First-principles data

crystal & case & method & d$_{avg}$ of the bonds involved in the stretching mode [angstrom] \\
\hline
α-cristobalite SiO2(101) with 4.9 single silanols per nm² & band of the C-C stretch of CH bonded to two C and Ru (mixed with the bend of CH bonded to two C and Ru; the higher in wavenumber of 2 such; 2 modes per cell) at the reacting site before the step O-Ru(C5H5)* + H2O + H2O → O-Ru(OH)* + CpH + H2O (earlier: RuCp2 binds at O-H and loses Cp as CpH), 1.6 nm² cell & rev-vdW-DF2 & 1.442 \\